Calculations on double perovskite LiLa$_{2}$RuO$_{6}$ with HSE (remark: not the ground state) yield an E$_{form}$ of -2.6 eV/atom.
Calculations on Nb$_{3}$Ta$_{2}$Mo$_{4}$ in P$\bar{3}$m1 with HSE (remark: doubtful) yield a DOS near E$_{F}$ (about ±0.2 eV) of 0.633 states/eV per atom.
With GGA-PBEsol, we obtain for Mg$_{3}$CdZn$_{2}$Se$_{6}$ in P3m1 a calculated electronic band gap of 1.2 eV.
Calculations on ZnCuO$_{2}$ in P4/mmm with rev-vdW-DF2 yield a DOS near E$_{F}$ (about ±0.4 eV) of 0.379 states/eV per atom and a highest phonon frequency at q = 0 for the cell used in the calculation of 451.9 cm^-1.